DFT results

| Compound | Symmetry | Method | Result |
|---|---|---|---|
| In4LaY | F-43m | mBEEF | DOS within ~0.2 eV of E<sub>F</sub> 0.524 states/eV per atom |
| Zr<sub>3</sub>AlC | Pm-3m | N12 | DOS within ~0.2 eV of E<sub>F</sub> 0.427 states/eV per atom; isotropic shear modulus μ (Hill approximation) 102.8 GPa; Young's modulus E in the Hill approximation 250.2 GPa; c<sub>11</sub> 306.3 GPa; c<sub>12</sub> 68.12 GPa; c<sub>44</sub> 93.12 GPa |
| MoPtS2Se2 | P-6m2 | DFT (PBEsol) | DOS within ~0.2 eV of E<sub>F</sub> 0.518 states/eV per atom |
| AuAg<sub>2</sub>In | P4/mmm | HSE06 hybrid DFT | DOS within ~0.2 eV of E<sub>F</sub> 0.235 states/eV per atom; average electron speed at the Fermi level 14.48 10⁵ m/s |